crystal, case, functional, remark, result
gaseous BCl2(OPh), name: dichloro(phenoxy)borane, ωB97M-V//ωB97X-D3(BJ), not checked against measurements, vertical ionization potential 9.23 eV; AIE 8.76 eV; adiabatic electron affinity (AEA) 0.01 eV; first VDE of the corresponding monoanion 1.52 eV
gaseous Zn(iPr), name: isopropylzinc, CCSD(T)//ωB97X-D3(BJ), not checked against measurements, vertical ionization potential 6.86 eV; AIE 6.75 eV; EA_vert 0.77 eV; adiabatic electron affinity (AEA) 0.84 eV; first VDE of the corresponding monoanion 0.90 eV
gaseous GeF2(OH)2, name: difluorodihydroxygermane, PBE0-D3(BJ)//ωB97X-D3(BJ), not checked against measurements, vertical ionization potential 12.64 eV; AIE 11.85 eV; adiabatic electron affinity (AEA) 0.77 eV; first VDE of the corresponding monoanion 3.06 eV
gaseous Cu(hfac)(vtms), name: (hexafluoroacetylacetonato)(vinyltrimethylsilane)copper, r²SCAN-D4//ωB97X-D3(BJ), not checked against measurements; the double hybrid and the other functionals disagree, vertical ionization potential 8.46 eV; AIE 8.11 eV
gaseous YBr2, name: yttrium dibromide, CCSD(T)//ωB97X-D3(BJ), not checked against measurements, vertical ionization potential 6.67 eV; AIE 6.61 eV; EA_vert 1.62 eV; adiabatic electron affinity (AEA) 1.76 eV; first VDE of the corresponding monoanion 1.78 eV
gaseous SrI2, name: strontium diiodide, ωB97M-V//ωB97X-D3(BJ), not checked against measurements, vertical ionization potential 9.07 eV; adiabatic ionization energy (AIE) including structural rearrangement of the cation 8.20 eV; adiabatic electron affinity (AEA) 1.17 eV
gaseous SO(OH), name: hydroxooxosulfur, r²SCAN-D4//ωB97X-D3(BJ), not checked against measurements, vertical ionization potential 9.16 eV; AIE 8.90 eV; EA_vert 0.34 eV; adiabatic electron affinity (AEA) 0.86 eV; first VDE of the corresponding monoanion 1.06 eV
gaseous InHCl, name: chlorohydridoindium, r²SCAN-D4//ωB97X-D3(BJ), not checked against measurements, vertical ionization potential 8.51 eV; AIE 7.50 eV; EA_vert 1.59 eV; adiabatic electron affinity (AEA) 2.08 eV; first VDE of the corresponding monoanion 2.33 eV
gaseous ZnMe(OMe), name: methoxo(methyl)zinc, PBE0-D3(BJ)//ωB97X-D3(BJ), not checked against measurements, vertical ionization potential 9.33 eV; AIE 8.93 eV
gaseous W(CO)4(OH2), name: aquatetracarbonyltungsten, ωB97M-V//ωB97X-D3(BJ), not checked against measurements, vertical ionization potential 7.35 eV; EA_vert 0.74 eV; adiabatic electron affinity (AEA) 1.19 eV; first VDE of the corresponding monoanion 1.68 eV
gaseous SbBr, name: antimony monobromide, r²SCAN-D4//ωB97X-D3(BJ), not checked against measurements, vertical ionization potential 8.34 eV; AIE 8.30 eV; EA_vert 1.37 eV; adiabatic electron affinity (AEA) 1.51 eV; first VDE of the corresponding monoanion 1.56 eV
gaseous Lu(OH), name: hydroxolutetium, CCSD(T)//ωB97X-D3(BJ), not checked against measurements, vertical ionization potential 6.67 eV; AIE 6.66 eV